DFT results

ZnGeN2 (space group I-42d), -0.5% biaxial strain in the (001) plane by r2SCAN -> cell parameter a 4.535 Å, length of lattice vector c 8.803 Å, mass density 6.092 g/cc, average nearest-neighbour interatomic distance 1.906 Å, shortest center-to-vertex distance in the N coordination polyhedron 1.864 Å, distance from N to its farthest first-shell neighbor 2.032 Å